Calculated properties

GGA-PBE predicts that CoF2 (P42/mnm) (-1.2% biaxial strain in the (001) plane) has a net spin moment of 0.00 μB per atom.